DFT results

formula, symmetry, system, method, result
Hf3V4O16, P-1, NSP calculation, r2SCAN+U, rigidity modulus 57.8 GPa; Young's modulus E 154 GPa
InSb3O6, P21/c, "gap: own, wavelength: 193, period: 100, width: 30, height: 150", "Meep, on r2SCAN+rVV10", 193 nm transmittance as a wire-grid polarizer 28 %